formula & symmetry & system & functional & remark & surface energy σ [J/m2] \\
\hline
(111) HgPt surface & #123 & - & GGA-PBE & - & 0.7 \\
(110) Ca$_3$SiO surface & #221 & - & r²SCAN & - & 0.9 \\
(011) CuLaS$_2$ surface & #14 & - & r²SCAN+rVV10 & - & 0.7 \\
(210) PdTh surface & #62 & - & r²SCAN+rVV10 & - & 1.3 \\
(010) PtBa$_2$ surface & #63 & - & GGA-PBE & - & 0.2 \\
(0001) W$_2$LiP$_3$ surface & #194 & - & GGA-PBE & - & 0.7 \\
Rb3W2Co4As6 & I4/mmm & (001) surface, no spin & r²SCAN & - & 0.4 \\
(10$\bar{1}$2) OsRe$_4$TiN$_2$ surface & #187 & - & r²SCAN & - & 3.3 \\
(12$\bar{3}$2) Ni$_7$Ba$_{12}$ surface & #166 & - & r²SCAN & - & 0.3 \\
(112) Sn$_3$PtBa surface & #107 & - & r²SCAN & - & 0.7 \\
(001) TlRh$_2$P$_2$ surface & #139 & alternative slab cut & r²SCAN+rVV10 & - & 0.4 \\
TmAuSi & P-6m2 & (10-12) surface & r²SCAN & - & 1.2 \\
LuTa7Ru2 & P4/mmm & (001) surface & r²SCAN & - & 2.1 \\
(110) rock salt VH surface & - & - & r²SCAN+rVV10 & - & 2.4 \\
(001) MgAcSi surface & #139 & - & r²SCAN & - & 0.5 \\
(010) NbTaCsSe$_4$ surface & #25 & alternative slab cut & r²SCAN & - & 0.5 \\
(221) La$_3$Ba surface & #221 & - & GGA-PBE & perhaps lowered by a distortion & 0.6 \\
(20$\bar{1}$) WAs$_2$ surface & #12 & - & r²SCAN+rVV10 & - & 0.8 \\
(101) BeAu$_2$ surface & #140 & - & GGA-PBE & - & 1.0 \\
(101) IrLaSi$_3$ surface & #107 & - & r²SCAN & - & 1.4 \\
(310) B2 BeCo surface & - & ISPIN = 1 & GGA-PBE & - & 2.9 \\
La2LuScO6 & C2/m & (010) surface & r²SCAN & - & 1.2 \\
(01$\bar{1}$5) PdBa$_3$O surface & #167 & - & r²SCAN+rVV10 & - & 0.5 \\
(310) Sc$_4$YCO$_4$ surface & #87 & - & r²SCAN & - & 1.3 \\